Hf2CN (R-3m), C_N^0 center, 28-atom cell, chemical potentials of the pure elements by PBE => defect formation energy 1.5 eV
Li3Ag3Cl5Br (P3m1), V_Li^0 center (site 1 of 3), 36-atom cell, chemical potentials of the pure elements by PET-OMat-S (machine-learned potential) => defect formation energy 2.9 eV
ordered Ge0.3Si0.7 (Cm), Ge_i^0 center, supercell size: 30 atoms, chemical potential limit: Si-rich by LDA => defect formation energy 3.5 eV
Mg3H4O5 (P-3m1), V_Mg^0 center (site 2 of 2), 48-atom cell, chemical potentials of the pure elements by rev-vdW-DF2 => defect formation energy 9.8 eV
α-Si3N4 (P31c), neutral Si interstitial, 28-atom cell, N-rich by PET-OMat-S (machine-learned potential) => defect formation energy 8.5 eV
NaLaBiI (P4/mmm), I_Bi^0 center, 32-atom cell, chemical potentials of the pure elements by PBE (remark: doubtful) => defect formation energy -0.4 eV
ordered InGa0.5Al0.5S3 (R3), V_In^0 center (site 2 of 2), 30-atom cell, chemical potentials of the pure elements by LDA (remark: doubtful: it includes the strain energy of another functional's geometry) => defect formation energy 5.1 eV
zinc blende indium monoantimonide (F-43m), V_In^0 center, supercell size: 32 atoms, chemical potential limit: In-rich by r2SCAN+D3(BJ) (remark: doubtful: it includes the strain energy of another functional's geometry) => defect formation energy 3.0 eV
ordered Sn0.5Ge0.25Si0.25O2 (Cmm2), Li_i^0 center, 24-atom cell, chemical potentials of the pure elements by LDA (remark: doubtful: it includes the strain energy of another functional's geometry) => defect formation energy -1.0 eV
ordered In0.5Al1.5O3 (Cm), V_Al^0 center (site 1 of 3), 30-atom cell, chemical potentials of the pure elements by PBEsol => defect formation energy 11.6 eV
W4SSe7 (P3m1), neutral Se vacancy (site 3 of 7), 36-atom cell, from the pure elements by vdW-DF-C09 (remark: doubtful: it includes the strain energy of another functional's geometry) => defect formation energy 3.0 eV
ordered Sb2Se0.5Te2.5 (C2/m), Sb_i^0 center, 30-atom cell, chemical potentials of the pure elements by PET-OMat-S+D3(BJ) (machine-learned potential) => defect formation energy 1.6 eV
SnS2 (stannic sulfide), V_Sn^0 center in a sheet, supercell size: 36 atoms, chemical potential limit: Sn-rich by r²SCAN (remark: doubtful: it includes the strain energy of another functional's geometry) => defect formation energy 4.4 eV
ZnIn2S4 (Fd-3m), neutral In vacancy, 28-atom cell, from the pure elements by LDA => defect formation energy 5.1 eV
Ga4C3 (R-3m), neutral C vacancy (6-fold site), 28-atom cell, Ga-rich by PBE+D3 (remark: doubtful: it includes the strain energy of another functional's geometry) => defect formation energy 1.3 eV
ordered Cd0.5Hg0.5S0.5Te0.5 (P3m1), V_Cd^0 center, 36-atom supercell, +0.8% in-plane biaxial strain, (0001)-oriented in the ordered crystal's frame, pure-element reservoirs by PBEsol => defect formation energy 2.1 eV